Calculated properties

According to PBEsol on r²SCAN+rVV10 geometries, rutile-type TiO₂ with 1 Lu on the Ti sublattice and 1 F on the O sublattice per 8-formula-unit cell (stress-free orthorhombic cell (Imm2), most stable ordering examined, axes of the rutile prototype with a ≤ b) (remark: not checked against measurements) has an average Born effective charge of Lu along the a axis of 3.93 e, a mean lutetium dynamical effective charge along the b axis of 3.93 e, a mean Z*_cc(Lu) of 5.03 e, an average Born effective charge of Ti along the a axis of 5.89 e, a mean titanium dynamical effective charge along the b axis of 5.89 e and a mean Z*_cc(Ti) of 6.93 e.